* Ca3ZnO4 in P2/m: r2SCAN crystallographic density D_x 3.85 g/cc, energy relative to the most stable decomposition products 60 meV per atom, cohesion energy 5.15 eV/atom
* Mn2Co3Ga in P-3m1, (10-14) slab: r2SCAN surface energy 2.22 J m-2
* Zr6AlSn in P-6m2: r2SCAN elastic shear modulus 32 GPa, Young's modulus E 86 GPa
* Lu2ZnSe4 in P63mc: the study of doping limits (r2SCAN, against HSE06's band edges) p-type pinning energy relative to the VBM 0.07 eV, upper limit of the Fermi level under n-type doping, measured down from the CBM -0.26 eV